Calculated properties

formula  space group  system  theory  result
Ru  P6_3/mmc  Ti_Ru–P_Ru defect pair, 96-site supercell, 2.78 Å apart, on lattice sites 2.65 Å apart, sharing 2 host neighbours  r2SCAN  change in the relaxation volume on pairing 0.2 Å³; largest displacement of a host atom 0.04 Å; Bader charge of Ti 1.43 e; shortest Ti-Ru distance 2.65 Å; displacement of Ti off the lattice site 0.03 Å; Bader charge of P -0.42 e
Cu  Fm-3m  complex of two magnesium atoms replacing two copper atoms, 108-site supercell, 4.39 Å apart, on lattice sites 4.37 Å apart, sharing 2 host neighbours  r2SCAN  change in the relaxation volume on pairing 1.0 Å³; largest displacement of a host atom 0.07 Å; Bader charge of Mg 1.53 e; shortest Mg-Cu distance 2.57 Å; displacement of Mg off the lattice site 0.01 Å
Rh  Fm-3m  pair of hydrogen and oxygen interstitials, 108-site supercell, 4.12 Å apart, sharing no host neighbours, H beside 6 Rh, O beside 4 Rh  r2SCAN  change in the relaxation volume on pairing -0.1 Å³; largest displacement of a host atom 0.27 Å; Bader charge of H -0.08 e; shortest H-Rh distance 1.92 Å; Bader charge of O -0.85 e; shortest O-Rh distance 1.91 Å
RuAl  Pm-3m  Si-O pair (Si on Al's site and interstitial O), CsCl type structure, 108-site supercell, 1.74 Å apart, sharing no host neighbours, O beside 1 Al and 4 Ru  r2SCAN  change in the relaxation volume on pairing 0.8 Å³; largest displacement of a host atom 0.22 Å; Bader charge of Si 1.35 e; shortest Si-Ru distance 2.34 Å; displacement of Si off the lattice site 0.47 Å; Bader charge of O -1.45 e